DFT-HSE06 gives Ta on Hf's site near the interface of monoclinic HfO2(001) on amorphous SiO2 (1.0 Å into the monoclinic HfO2 from interface 2, at a site bonded to 7 O) (remark: one site in one model; this method missed its lab check) a one third of the trace of the 181Ta hyperfine tensor A, atom with the most spin, charge state -1 of -307.2 MHz.